First-principles data

With HISS, we obtain for the (V(In) + Zn(In)) complex in cubic indium oxide (6-fold O-coordinated In site (mean distance 2.18 Å) and 6-fold O-coordinated In site (mean distance 2.19 Å), total magnetic moment 4 μB for q = +2 and 3 μB for q = +1) (remark: the same atoms are lower as another defect; the spin is unsure; from an extrapolated curve; such barriers missed their lab check, and real ones can be far lower) an electron capture barrier E_b (classical, CCD, initial charge state q = +2) of 0.37 eV.